First-principles data

- NiSi (space group Pnma), randomly placed V atoms on Ni sites, 3.1 per 100 lattice sites, or 6% of the Ni sites, begun with parallel moments: GGA-PBEsol site-averaged absolute magnetic moment 0.00 μB, maximum absolute atomic magnetic moment 0.03 μB
- Al3Ni5 (space group No. 65), randomly located aluminum vacancy defects (V_Al), 17% Al-site defects, equivalent to 6.2 in every 100 lattice sites, spins initialized ferromagnetically: GGA-PBEsol site-averaged absolute magnetic moment 0.00 μB, maximum absolute atomic magnetic moment 0.03 μB